First-principles data

Crystal; Symmetry; Functional; Mean spacing of the layers [Å]
NbWS3Se; Cm; PBE+D3(BJ); 5.968
Mo2SSe3; P2/m; r2SCAN+D3(BJ); 6.434
HfSnSe4; C2/m; PBE+D3(BJ); 6.091
Sn2Ge2SSe3; Pm; rev-vdW-DF2; 11.37
Sb4Se3Te3; Cm; PBE+D3(BJ); 9.667
In3Se2S; Cm; r2SCAN+D3(BJ); 8.348
MoSeTe; Cm; PBE+D3(BJ); 6.660
ZnPS3; C2/m; PBE+D3(BJ); 6.359
PtNiO4; C2/m; PBE+D3(BJ); 4.345
WSSe; Cm; PBE+D3(BJ); 6.256
Sb4S5Se; Cm; PBE+D3(BJ); 9.120
Pt4SSe7; Pm; r2SCAN+D3(BJ); 5.221
SnGeSe4; C2/m; PBE+D3(BJ); 5.932
Sn4Se3S5; Cm; PBE+D3(BJ); 5.888
Sb4SeTe5; C2/m; rev-vdW-DF2; 10.06
In4TeSeS2; Cm; PBE+D3(BJ); 8.423
Hf3SSe3Te2; Cm; PBE+D3(BJ); 6.331
NbSnS4; P2/m; PBE+D3(BJ); 5.599
Hf3Zr2S10; C2/m; r2SCAN+D3(BJ); 5.854
TiZrPTe2; C2/m; PBE+D3(BJ); 9.455
BiSbSeTe2; P2/m; r2SCAN+D3(BJ); 10.29
Bi2InSbTe6; Cm; r2SCAN+D3(BJ); 10.35
ZrPtSe4; P2/m; PBE+D3(BJ); 5.882
BiSbTe3; C2/m; r2SCAN+D3(BJ); 10.40